When conduction electrons in SnLaF7 [P21/c] is calculated with HSE06 with spin–orbit coupling, the absolute Seebeck coefficient S(T = 900 K) at doping level N = 1e+18 cm⁻³ is -612 μV/K, the absolute Seebeck coefficient S(T = 900 K) at doping level N = 1e+19 cm⁻³ is -414 μV/K, the absolute Seebeck coefficient S(T = 900 K) at doping level N = 1e+20 cm⁻³ is -222 μV/K and the absolute Seebeck coefficient S(T = 900 K) at doping level N = 1e+21 cm⁻³ is -50 μV/K. When conduction electrons in BeCdS2 [Pmc21] is calculated with r2SCAN with spin–orbit coupling, the absolute Seebeck coefficient S(T = 900 K) at doping level N = 1e+18 cm⁻³ is -471 μV/K, the absolute Seebeck coefficient S(T = 900 K) at doping level N = 1e+19 cm⁻³ is -277 μV/K and the absolute Seebeck coefficient S(T = 900 K) at doping level N = 1e+20 cm⁻³ is -114 μV/K. When holes in C40 CrSi2 is calculated with r2SCAN with spin–orbit coupling (remark: The undoped crystal's own electrons and holes change the coefficient by 10 μV/K or more up to 10¹⁹ per cm³ at 600 K and up to 10²⁰ at 900 K, and the second set's often at heavier doping and lower temperature too. Those values hang on the gap, and on giving electrons and holes the same relaxation time. HSE06 gives these bands a gap of 1.37 eV), the absolute Seebeck coefficient S(T = 900 K) at doping level N = 1e+18 cm⁻³ is 94 μV/K, the absolute Seebeck coefficient S(T = 900 K) at doping level N = 1e+19 cm⁻³ is 181 μV/K, the absolute Seebeck coefficient S(T = 900 K) at doping level N = 1e+20 cm⁻³ is 358 μV/K and the absolute Seebeck coefficient S(T = 900 K) at doping level N = 1e+21 cm⁻³ is 203 μV/K. When holes in Ga3Nb [I4/mmm] is calculated with r2SCAN with spin–orbit coupling (remark: The undoped crystal's own electrons and holes change the coefficient by 10 μV/K or more up to 10²¹ per cm³ at 300 K, up to 10²¹ at 600 K and up to 10²¹ at 900 K, and the second set's often at heavier doping and lower temperature too. Those values, of which some even have their sign reversed, hang on the overlap, and on giving electrons and holes the same relaxation time. HSE06 gives these bands no gap), the absolute Seebeck coefficient S(T = 900 K) at doping level N = 1e+18 cm⁻³ is 7 μV/K, the absolute Seebeck coefficient S(T = 900 K) at doping level N = 1e+19 cm⁻³ is 7 μV/K, the absolute Seebeck coefficient S(T = 900 K) at doping level N = 1e+20 cm⁻³ is 9 μV/K and the absolute Seebeck coefficient S(T = 900 K) at doping level N = 1e+21 cm⁻³ is 29 μV/K. When conduction electrons in Ga2SbP [I-42d] is calculated with HSE06 with spin–orbit coupling, the absolute Seebeck coefficient S(T = 900 K) at doping level N = 1e+18 cm⁻³ is -670 μV/K, the absolute Seebeck coefficient S(T = 900 K) at doping level N = 1e+19 cm⁻³ is -473 μV/K, the absolute Seebeck coefficient S(T = 900 K) at doping level N = 1e+20 cm⁻³ is -281 μV/K and the absolute Seebeck coefficient S(T = 900 K) at doping level N = 1e+21 cm⁻³ is -124 μV/K. We ran HSE06 with spin–orbit coupling on holes in ZrAlSbO6 [P42nm] and found that its absolute Seebeck coefficient S(T = 900 K) at doping level N = 1e+18 cm⁻³ is 703 μV/K, its absolute Seebeck coefficient S(T = 900 K) at doping level N = 1e+19 cm⁻³ is 504 μV/K, its absolute Seebeck coefficient S(T = 900 K) at doping level N = 1e+20 cm⁻³ is 308 μV/K and its absolute Seebeck coefficient S(T = 900 K) at doping level N = 1e+21 cm⁻³ is 131 μV/K. We ran HSE06 with spin–orbit coupling on conduction electrons in SnSr4Te5 [I4/mmm] and found that its absolute Seebeck coefficient S(T = 900 K) at doping level N = 1e+18 cm⁻³ is -543 μV/K, its absolute Seebeck coefficient S(T = 900 K) at doping level N = 1e+19 cm⁻³ is -353 μV/K, its absolute Seebeck coefficient S(T = 900 K) at doping level N = 1e+20 cm⁻³ is -185 μV/K and its absolute Seebeck coefficient S(T = 900 K) at doping level N = 1e+21 cm⁻³ is -74 μV/K. We ran HSE06 with spin–orbit coupling on holes in sulvanite-type VCu3Te4 [P-43m] and found that its absolute Seebeck coefficient S(T = 900 K) at doping level N = 1e+18 cm⁻³ is 529 μV/K, its absolute Seebeck coefficient S(T = 900 K) at doping level N = 1e+19 cm⁻³ is 423 μV/K, its absolute Seebeck coefficient S(T = 900 K) at doping level N = 1e+20 cm⁻³ is 237 μV/K and its absolute Seebeck coefficient S(T = 900 K) at doping level N = 1e+21 cm⁻³ is 93 μV/K. When holes in CuBe2 [Fd-3m] is calculated with r2SCAN with spin–orbit coupling (remark: The undoped crystal's own electrons and holes change the coefficient by 10 μV/K or more up to 10²¹ per cm³ at 300 K, up to 10²¹ at 600 K and up to 10²¹ at 900 K, and the second set's often at heavier doping and lower temperature too. Those values, of which some even have their sign reversed, hang on the overlap, and on giving electrons and holes the same relaxation time. r2SCAN can close a real gap), the absolute Seebeck coefficient S(T = 900 K) at doping level N = 1e+18 cm⁻³ is -1 μV/K, the absolute Seebeck coefficient S(T = 900 K) at doping level N = 1e+19 cm⁻³ is -1 μV/K, the absolute Seebeck coefficient S(T = 900 K) at doping level N = 1e+20 cm⁻³ is -1 μV/K and the absolute Seebeck coefficient S(T = 900 K) at doping level N = 1e+21 cm⁻³ is 0 μV/K. We ran r2SCAN with spin–orbit coupling on conduction electrons in ThCaBr6 [Pmma] (remark: The electrons are so heavy that they may hop rather than move in bands, which the calculation assumes) and found that its absolute Seebeck coefficient S(T = 900 K) at doping level N = 1e+18 cm⁻³ is -805 μV/K, its absolute Seebeck coefficient S(T = 900 K) at doping level N = 1e+19 cm⁻³ is -607 μV/K, its absolute Seebeck coefficient S(T = 900 K) at doping level N = 1e+20 cm⁻³ is -408 μV/K and its absolute Seebeck coefficient S(T = 900 K) at doping level N = 1e+21 cm⁻³ is -206 μV/K. We ran r2SCAN with spin–orbit coupling on holes in HfGeO4 [I41/a] and found that its absolute Seebeck coefficient S(T = 900 K) at doping level N = 1e+18 cm⁻³ is 878 μV/K, its absolute Seebeck coefficient S(T = 900 K) at doping level N = 1e+19 cm⁻³ is 680 μV/K, its absolute Seebeck coefficient S(T = 900 K) at doping level N = 1e+20 cm⁻³ is 482 μV/K and its absolute Seebeck coefficient S(T = 900 K) at doping level N = 1e+21 cm⁻³ is 284 μV/K. We ran r2SCAN with spin–orbit coupling on holes in SnCa3Sr3S8 [R-3m] and found that its absolute Seebeck coefficient S(T = 900 K) at doping level N = 1e+18 cm⁻³ is 750 μV/K, its absolute Seebeck coefficient S(T = 900 K) at doping level N = 1e+19 cm⁻³ is 553 μV/K, its absolute Seebeck coefficient S(T = 900 K) at doping level N = 1e+20 cm⁻³ is 357 μV/K and its absolute Seebeck coefficient S(T = 900 K) at doping level N = 1e+21 cm⁻³ is 174 μV/K.